Computed values

At the DFT-HSE06 level, an interstitial H atom near the interface of a SiO₂ layer on Si(110) (0.3 Å on the Si side of interface 1, coordinated by 1 Si at charge +1 and by 1 Si at charge -1) (remark: one site in one model; a metastable level; its rebonding leaves an atom further out short of a bond; this method missed its lab check; includes rebonding) shows a vertical level above valence band of Si (charge -1 to 0) of 0.23 eV, a relaxation energy after the vertical transition (charge -1 to 0) of 0.35 eV and a mass-weighted displacement ΔQ between the charge states (0/-1) of 8.5 amu^½ Å.